compound  space group  case  theory  result
Sn2GeTe3  P-3m1  +1% biaxial strain in the (11-20) plane  DFT (PBEsol)  lattice constant a 4.348 Å; lattice constant c 10.95 Å; density 6.471 g/cm³; mean distance to the nearest neighbour 3.061 Å; shortest distance from Ge to its first shell of neighbours 2.986 Å; longest distance from Ge to its first shell of neighbours 3.011 Å
Ga5AlAs6  Cm  +0.8% uniaxial strain along [001]  SevenNet-0 (machine-learned potential)  energy relative to the unstrained cell 0.354 meV/atom; uniaxial stress, positive in tension 0.598 GPa